formula & symmetry & system & method & remark & result \\
\hline
reaction Mo(PhMe)2(g) + 7 chd(g) → Mo(s) + 28/3 C6H6(g) + 8 H2(g) & - & chd: 1,3-cyclohexadiene & RPBE//rev-vdW-DF2 & this method missed its lab check, putting depositions too far uphill & electronic reaction energy -2.72 eV; reaction free energy with each gas at 1 bar (200 °C) -9.61 eV; reaction free energy with each gas at 1 bar (300 °C) -10.71 eV; reaction free energy with each gas at 1 bar (400 °C) -11.83 eV \\
Ni5Al3 & Cmmm & 0.2 at.% excess Al, with the a axis shorter than b & RPBE + transition-state theory with r²SCAN vibrations & the same calculation in r2SCAN missed its lab check on diffusion in compounds; a lower path may exist & Arrhenius activation energy at 300 °C of the net-transport (not tracer) diffusivity of whole formula units (along a) 2.71 eV; log10 of the net-transport (not tracer) diffusivity of whole formula units in cm²/s at 100 °C (along a) -39.4; log10 of the net-transport (not tracer) diffusivity of whole formula units in cm²/s at 300 °C (along a) -26.6; log10 of the net-transport (not tracer) diffusivity of whole formula units in cm²/s at 400 °C (along a) -23.1 \\
a-Ga$_2$O$_3$ & - & O atom (of a hydroxyl; neighbours Ga at 1.90 Å (which has 4 O), Ga at 2.15 Å (5 O); H at 0.970 Å; 0.97 Å from the defect) at interstitial H (charge +1; as a hydroxyl; nearest metals Ga at 2.4 Å, Ga at 2.6 Å, Ga at 2.6 Å, Ga at 3.1 Å and Ga at 3.4 Å), spectral broadening 1 eV, measured ZnO peak used as the energy calibration standard & LAK with a full core hole on r²SCAN geometries & not checked against measurements; a learned potential made the glass; includes a lasting rearrangement of the glass & peak cross-section of the O K-edge absorption (1st of 2 peaks) 1.77 Mb; peak cross-section of the O K-edge absorption (2nd of 2 peaks) 0.94 Mb \\
DMAC on Cl-capped Si(111) (one Cl per top Si) & - & molecularly adsorbed at 0.87 per nm² & CCSD(T)-corrected RPA+rSE//r²SCAN+rVV10 & not checked against measurements; counts from the monomer, though the vapour can be largely dimers & adsorption energy (negative if bound) -0.37 eV \\
Ge & Fd-3m & C on Ge's site at the coherent twin boundary on (111), charge 0 & r²SCAN (VASP) & - & relaxation volume (far from the fault) -26.5 Å³ \\
nonpolar orthorhombic Pbcn polymorph of HfO$_2$ at an Bi cation fraction of 12.5% and a compensating O-vacancy site fraction of 3.12% & - & unstressed, disorder represented by a single Hf$_{28}$Bi$_4$O$_{62}$ quasirandom cell & r²SCAN+rVV10 & not checked against measurements & energy relative to the polar Pca21 phase 36.4 meV per formula unit \\
amorphous SiO$_2$ surface model (OH coverage = 4.1 nm⁻²) & - & band of the antisymmetric C-H stretch of CH3 bonded to N (the higher in wavenumber of 2 such; 3 modes per cell) at the reacting site before the step O-H* + O-Hf(NEtMe)3* → (O)2Hf(NEtMe)2* + HNEtMe (earlier: Hf(NEtMe)4 binds at O-H and loses NEtMe as HNEtMe), 1.5 nm² supercell & rev-vdW-DF2 & not checked against measurements; one small patch, and a learned potential made the glass & infrared intensity (per cell, field normal to the surface) 160 km/mol \\
the gas-phase ligand exchange MoBr4 + BH3 → MoHBr3 + BH2Br & - & - & ωB97X-D3(BJ) & - & Mo-Br distance (reacting bond in the first reactant) 2.36 Å; Mo-Br Mayer bond order (reacting bond in the first reactant) 1.17; Hirshfeld charge on the Mo in the first reactant 0.49 e; B-H distance (reacting bond in the second reactant) 1.20 Å; B-H Mayer bond order (reacting bond in the second reactant) 0.98; Hirshfeld charge on the B in the second reactant 0.18 e \\
amorphous HfO$_2$ film surface with an areal OH density of 6.7/nm² & - & methylsilane adsorbed, 1.19 nm² surface unit cell & HSE06-D3(BJ)//r²SCAN+rVV10 & not checked against measurements; one patch of a glass that a learned potential made & molecular adsorption energy (negative if bound) -0.73 eV \\
a shorted capacitor of tetragonal (P4mm) PbTiO3 (001) between Pt(001) electrodes & - & 21 cation planes thick, ending in TiO2, fcc Pt strained to fit the film, abrupt single-domain model & LDA on r²SCAN+rVV10 geometries & the same calculation in r2SCAN+rVV10 missed its lab check; a band edge may be pinned at the Fermi level; includes any change in the interface's bonding & change in the electron barrier on polarization switching (pointing away from the electrode minus toward it) 0.46 eV \\
Ru(0001) with adsorbed NO & - & - & rev-vdW-DF2 & this method missed its lab check & adsorption energy (negative if bound) -2.86 eV; formation energy (against NH3(g), H2O(g) and H2(g)) 1.35 eV \\
gaseous Ir(acac)(chd) & - & name: (acetylacetonato)(1,3-cyclohexadiene)iridium & binary-encounter-Bethe (BEB) theory on Hartree-Fock orbitals with an ωB97M-V threshold & not checked against measurements; Hartree-Fock's electronic state may differ from DFT's & electron-impact ionization rate coefficient (Maxwellian electrons, kT = 2 eV) 1.5e-15 m³/s; electron-impact ionization rate coefficient (Maxwellian electrons, kT = 3 eV) 9.1e-15 m³/s; electron-impact ionization rate coefficient (Maxwellian electrons, kT = 5 eV) 5e-14 m³/s; electron-impact ionization rate coefficient (Maxwellian electrons, kT = 10 eV) 2.4e-13 m³/s \\